(111) surface of germanium with one H atop every top-layer Ge atom, etch step (*Ge)Si(OH)3 + H(g) → *Ge• + SiH(OH)3(g) (H• breaking the last Si-Ge back bond, from the Si side), cell area 1.25 nm² | RPBE//r2SCAN+rVV10 (remark: not checked against measurements) | reaction energy (from the separated reactants to the separated products) -1.67 eV | reaction energy (from the separated reactants to the adsorbed products, before desorption) -1.54 eV | desorption energy of the gaseous product -0.13 eV
reaction SiH3Cl* → SiH3* + Cl* on Ni-terminated δ-Ni2Si(100) (axes b < a < c) precovered with 5.7 Cl per nm², A = 1.05 nm² | r2SCAN+rVV10//rev-vdW-DF2 (remark: not checked against measurements; the layer rearranges into a higher form than its reference, and a lower one may exist) | reaction energy (each species adsorbed separately) -0.14 eV
pristine GaN(10-10), etch step PF3(g) → F (on 1 Ga) + PF2 (on 1 Ga and 1 N), with the surface's Ga-N formed, and Ga-N parted (PF3 breaking its P-F bond), in-plane cell area of 0.99 nm² | HSE06-D3(BJ)//r2SCAN+rVV10 (remark: not checked against measurements) | reaction energy (from the separated reactants to the product) -2.21 eV
the reaction HCHO* → CH2* + O* on Rh(111) precovered with 1.3 hfac per nm², 1.57 nm² cell, hfac: hexafluoroacetylacetonate | optB88-vdW//rev-vdW-DF2 (remark: not checked against measurements) | reaction energy (each species adsorbed separately) -0.13 eV
surface decomposition of CH2N* to HCN* + H* on the Al termination of Ni2Al3(10-11) | rev-vdW-DF2 (remark: not checked against measurements) | reaction energy (each species adsorbed separately) 0.16 eV
elementary step CCO* → C2* + O* on O-covered Mo(321) with 18.9 preadsorbed O atoms per nm², A = 1.11 nm² | optB88-vdW//rev-vdW-DF2 (remark: not checked against measurements; the surface itself rearranges; the layer rearranges into a lower form than its reference; an adsorbed state may be short-lived; the layer rearranges into a higher form than its reference, and a lower one may exist; the layer has a lower arrangement that the search missed; may include a further rebuilding of the surface) | reaction energy (each species adsorbed separately) 0.83 eV
the reaction N2O* → N2* + O* on Ir(111) precovered with 7.8 Cl per nm², 1.03 nm² cell | rev-vdW-DF2 (remark: not checked against measurements; the layer rearranges into a higher form than its reference, and a lower one may exist; the search may have missed a lower arrangement of the layer) | reaction energy (each species adsorbed separately) -1.44 eV
(001)-oriented Si with an otherwise H-saturated 2×1 surface reconstruction, reaction B(C2H5)2* → BH(C2H5)* + C2H4(g) (β-hydride elimination; the group's β H atom goes to the B atom that bore the alkyl) at the two atoms of one dimer (Si-B(C2H5)2 and Si-H), simulation cell of area 2.36 nm² | rev-vdW-DF2//r2SCAN+rVV10 (remark: not checked against measurements) | reaction energy (to the separated products) 1.59 eV
clean (111) surface of bixbyite In2O3, ligand transfer O* + TaF5 → O-TaF4* + F*, which hands F to a top In atom (originally bonded to 5 O), cell area 1.78 nm² | ωB97M-V//r2SCAN+rVV10 (remark: not checked against measurements; the ligand ends on another atom) | reaction energy (from the separated reactants to the product) -2.34 eV
the reaction COH* → OH* + C* on Al/Cu-terminated η2-CuAl(001) (axes b < c < a) | rev-vdW-DF2 (remark: not checked against measurements) | reaction energy (each species adsorbed separately) -1.59 eV
(101) surface of α-cristobalite SiO2 with 4.9 F/nm², ligand transfer F* + Htfac → tfac* + HF (tfac = trifluoroacetylacetonate), which hands tfac to a top Si atom (originally bonded to 3 O and 1 F), cell area 1.63 nm² | rev-vdW-DF2//r2SCAN+rVV10 (remark: not checked against measurements; the product has a lower form) | reaction energy (from the separated reactants to the separated products) 1.03 eV | desorption energy of the gaseous product 0.19 eV
the reaction O2* → 2 O* on Ru(0001) precovered with 1.3 hfac per nm², 1.59 nm² cell, hfac: hexafluoroacetylacetonate | optB88-vdW//rev-vdW-DF2 (remark: not checked against measurements; an adsorbed state may be short-lived; it may split as it lands) | reaction energy (each species adsorbed separately) -4.02 eV
4H-SiC(0001), with one H on each top Si atom, etch step (*C)Si(OH)3 + H2O(g) + H2O(g) → *CH + H2O(g) + Si(OH)4(g) (H2O breaking the last Si-C back bond, with a second H2O as the proton's relay; once the site has reacted with 2 H2O), 0.98 nm² cell | rev-vdW-DF2//r2SCAN+rVV10 (remark: not checked against measurements; may include the relief of strain in an etched pit; on the hexagonally stacked one of this polytype's two terraces; other bonds change too) | reaction energy (from the separated reactants to the separated products) -2.75 eV | reaction energy (from the separated reactants to the adsorbed products, before desorption) -3.64 eV | desorption energy of both gaseous products 0.89 eV
otherwise H-covered Si(110), reaction F* + H* → HF(g) (recombinative desorption) at two top atoms that face each other across a trough (Si-F and Ge-H), 1.25 nm² cell | HSE06-D3(BJ)//r2SCAN+rVV10 with a ωB97M-V cluster correction (remark: not checked against measurements) | reaction energy (to the adsorbed products, before desorption) 2.88 eV
the reaction AlH(CH3)2* → Al(CH3)2* + H* on Al/Co-terminated CoAl(110) precovered with 3.3 CH2CHCH2 per nm², 0.91 nm² cell | optB88-vdW//rev-vdW-DF2 (remark: this method puts whole depositions too far uphill) | reaction energy (each species adsorbed separately) -0.24 eV
fluorine-terminated m-HfO2(-111) with a F surface density of 18.3 nm⁻², ligand transfer F* + SiH4 → H* + SiH3F, which hands H to a top Hf atom (originally bonded to 5 F and 3 O), cell area 1.31 nm² | HSE06-D3(BJ)//r2SCAN+rVV10 (remark: not checked against measurements; the product has a lower form; the starting site has a lower form; the surface is metastable, as it has a lower form) | reaction energy (from the separated reactants to the separated products) 1.00 eV | desorption energy of the gaseous product 0.34 eV